{"formula": "ZrNi₂Si₂", "sg": "P4/nmm", "xc": "DFT (r2SCAN)", "Re(ε) at 633 nm": 7.5, "imaginary permittivity ε″ at 633 nm": 20}